Vanadium-site Ti (Ti_{V}) in V2NiSe6 (C2/m) (1 out of 6) was studied in r²SCAN+rVV10+SOC, where its density of states N(E) averaged over approximately E_F ± 0.4 eV equals 0.326 states/eV per atom.
Within HSE06 hybrid DFT, AuPtLa2Ge4 (P-1) (remark: doubtful) is found to have a density of states N(E) averaged over approximately E_F ± 0.4 eV of 0.290 states/eV per atom.